formula & case & theory & remark & principal strain ε_min of the electrode constrained to the film lattice (negative if compressive) [%] & higher principal epitaxial strain of the electrode on the film (tensile positive) [%] \\
\hline
short-circuited Ni(001)/Hf0.5Zr0.5O2(001)/Ni(001) capacitor with the film in the ferroelectric Pca2_1 phase & thickness = 10 cation planes, ordered alloy configuration, misfit strain applied to the fcc Ni electrodes, abrupt interfaces and a single domain assumed, polarization w.r.t. nonpolar cubic fluorite & r2SCAN+rVV10 & not checked against measurements & -3.2 & 0.8 \\